Computed values

We ran TM on In2ScTe2S2 [Cm] (remark: doubtful: it includes the strain energy of another functional's geometry) and found that its mixing energy relative to Sc3Te2S2 and In3Te2S2 in the C2/m structure is 45.26 meV per atom.

We ran DFT-PBEsol on InSc2Te2S2 [C2/m] (remark: doubtful: the cell and its end members may not have kept one structure) and found that its mixing energy relative to Sc3Te2S2 and In3Te2S2 in the C2/m structure is 29.34 meV per atom.